Calculated properties

Ti-doped m-Hf₀.₅Zr₀.₅O₂ (P21/c), 6.25 cat% Ti, +1% biaxial strain relative to the polar phase's (001) plane, lowest-energy orientation for this phase, one Hf₁₅Zr₁₅Ti₂O₆₄ SQS cell | DFT-r2SCAN (remark: not checked against measurements) | theoretical band gap (counting any defect levels): 3.40 eV
lanthanum-doped zinc blende AlN, 16.7 at.% on the cation sublattice, σ = 0, single SQS configuration, Al₄₀La₈N₄₈ | HSE06 on r²SCAN+rVV10 geometries (remark: this method missed its lab check) | theoretical band gap (counting any defect levels): 3.54 eV
non-polar orthorhombic HfO₂ (space group Pbcn) doped with 6.25 cat.% Si, +3% biaxial strain relative to the polar phase's (111) plane, lowest-energy orientation for this phase, one Hf₃₀Si₂O₆₄ SQS cell | HSE06 on r²SCAN+rVV10 geometries (remark: not checked against measurements) | theoretical band gap (counting any defect levels): 6.34 eV
lutetium-doped zinc blende GaN, 4.17 at.% on the cation sublattice, σ = 0, single SQS configuration, Ga₄₆Lu₂N₄₈ | DFT-r2SCAN (remark: the same calculation in HSE06 missed its lab check) | theoretical band gap (counting any defect levels): 2.23 eV
Mg+V co-substituted rocksalt AlN (cation-site fractions: 33.3% Mg, 16.7% V), σ = 0, single SQS configuration, Al₂₄Mg₁₆V₈N₄₈ | HSE06 on r²SCAN+rVV10 geometries (remark: this method missed its lab check) | theoretical band gap (counting any defect levels): 1.68 eV
monoclinic molybdenum dibromide dioxide (space group Cc) | rev-vdW-DF2 (remark: has imaginary modes; on a k-mesh that can miss the band edges) | theoretical band gap: 1.13 eV
wurtzite Al₀.₈₃Sc₀.₁₇N with 4.17% Lu on the cation sublattice, 0 GPa, one Al₃₈Sc₈Lu₂N₄₈ quasirandom supercell, spatially uniform +P to −P switching through P6_3/mmc | HSE06 on r²SCAN+rVV10 geometries | theoretical band gap (at the transition state): 3.40 eV
polar orthorhombic (Pca21) ZrO2 with Sc on 6.25% of the cation sites and compensating vacancies on 1.56% of the O sites, clamped to the polar phase's (111) plane at +2% biaxial strain, in its own lowest orientation, one quasi-random Zr30Sc2O63 cell | HSE06 on r²SCAN+rVV10 geometries (remark: not checked against measurements) | theoretical band gap (counting any defect levels): 5.00 eV